Q: What does GGA-PBEsol give for cation–anion codoped Pca2₁ ZrO2 (V on 3.12% of cation sites, N on 1.56% of anion sites) (unstressed, disorder represented by a single Zr31VO63N quasirandom cell) (remark: not checked against measurements)?
A: The lattice constant a is 5.263 Å, the lattice constant b is 5.042 Å and the lattice constant c is 5.066 Å.

Task: estimate the HSE result for wurtzite Al0.67Sc0.33N alloyed with Ca and Ti at 8.33% and 8.33% of the cation sites, respectively (unstressed, disorder represented by a single Al24Sc16Ti4Ca4N48 quasirandom cell) (remark: not checked against measurements).
Answer: lattice constant a 3.354 Å and lattice constant c 4.984 Å

Q: What does r²SCAN give for rs-Al0.67Sc0.33N doped with 2.08 cation% Zn and 2.08 anion% O (unstressed, disorder represented by a single Al31Sc16ZnN47O quasirandom cell) (remark: not checked against measurements)?
A: The lattice constant a is 4.224 Å.

Task: estimate the GGA-PBEsol result for perovskite-phase BaZrO3 with 1 yttrium and 1 tantalum co-substituted for zirconium in every 8 formula units (zero-stress geometry in P4/m, lowest-energy atomic arrangement found, axes chosen so that apc ≤ bpc ≤ cpc) (remark: not checked against measurements).
Answer: lattice constant a 4.172 Å, lattice constant b 4.172 Å, lattice constant c 4.205 Å, volume per formula unit 73.19 Å³ and mean bond angle at the anions that join octahedra 171.7 degrees

Q: What does GGA-PBEsol give for BeO, layered hexagonal, buckling suppressed by constraint, Zn dopant on 33.3% of cation sites (unstressed, disorder represented by a single Be32Zn16O48 quasirandom cell) (remark: not checked against measurements)?
A: The lattice constant a is 2.908 Å and the lattice constant c is 4.917 Å.

Task: estimate the r²SCAN result for polar orthorhombic (Pca21) ZrO2 with Al on 12.5% of the cation sites and compensating vacancies on 3.12% of the O sites ((001) film at -2% biaxial strain, one quasi-random Zr28Al4O62 cell) (remark: not checked against measurements; the polar phase is strongly distorted).
Answer: lattice constant a 5.162 Å, lattice constant b 4.936 Å and lattice constant c 5.135 Å

Task: estimate the DFT-LDA result for zinc blende Zn0.67Mg0.33O with Se on 8.33% of the anion sites (stress-free, one quasi-random Zn32Mg16O44Se4 cell) (remark: not checked against measurements).
Answer: lattice constant a 4.581 Å

Experimentally, GaSb (F-43m) has a = 6.095 Å (zincblende, 77 K).
Q: What does GGA-PBEsol give for cubic GaSb [F-43m, No. 216]?
A: The lattice constant a is 6.113 Å.

Task: estimate the GGA-PBEsol result for anatase TiO2 with 1 In for Ti and 1 interstitial H in 16 formula units (lowest arrangement found, stress-free, space group Pm, the ideal anatase cell's axes a ≤ b) (remark: not checked against measurements).
Answer: lattice constant a 3.775 Å, lattice constant b 3.810 Å, lattice constant c 9.656 Å, volume per formula unit 34.72 Å³ and largest deviation of a cell angle from 90° 0.1 degrees

Q: What does GGA-PBEsol give for SrHfO3 perovskite (1 Zn_Hf + 1 O vacancy per 8 f.u.) (most stable configuration found, fully relaxed, P1 symmetry, pseudocubic a ≤ b ≤ c) (remark: not checked against measurements)?
A: The lattice constant a is 4.059 Å, the lattice constant b is 4.061 Å, the lattice constant c is 4.066 Å, the volume per formula unit is 67.02 Å³, the mean bond angle at the anions that join octahedra is 157.0 degrees and the largest deviation of a cell angle from 90° is 0.3 degrees.

Q: What does r²SCAN give for zinc blende Zn0.67Mg0.33O with Se on 2.08% of the anion sites (unstressed, disorder represented by a single Zn32Mg16O47Se quasirandom cell) (remark: not checked against measurements)?
A: The lattice constant a is 4.575 Å.

Task: estimate the r²SCAN+rVV10 result for Sc-doped rocksalt ZnO with Sc on 12.5% of cation sites and charge-compensating cation vacancies on 6.25% (unstressed, disorder represented by a single Zn39Sc6O48 quasirandom cell).
Answer: lattice constant a 4.278 Å

Task: estimate the DFT-LDA result for Zn+W co-substituted GaN in the zinc blende structure (cation site fractions: Zn 37.5%, W 12.5%) (unstressed, disorder represented by a single Ga24Zn18W6N48 quasirandom cell) (remark: not checked against measurements).
Answer: lattice constant a 4.521 Å

Q: What does DFT-LDA give for zinc-blende-type GaN alloyed with Cr at a cation fraction of 8.33% (unstressed, disorder represented by a single Ga44Cr4N48 quasirandom cell) (remark: not checked against measurements)?
A: The lattice constant a is 4.456 Å.

Q: What does r²SCAN give for zinc blende Zn0.67Mg0.33O with S on 8.33% of the anion sites (stress-free, one quasi-random Zn32Mg16O44S4 cell) (remark: not checked against measurements)?
A: The lattice constant a is 4.619 Å.

Q: What does r²SCAN+rVV10 give for polar Pca2₁ Hf0.5Zr0.5O2 with cation-site fractions of 9.38% Sc and 9.38% P (unstressed, disorder represented by a single Hf13Zr13Sc3P3O64 quasirandom cell) (remark: not checked against measurements)?
A: The lattice constant a is 5.289 Å, the lattice constant b is 5.010 Å and the lattice constant c is 5.055 Å.